DFT results

Crystal  Case  Theory  Bond length H-As (at the defect, 64-site cell, one k-point) [Å]
cubic BAs  (v_B + H_i) complex, charge 0, C3v symmetry  RPBE at r²SCAN's lattice  1.527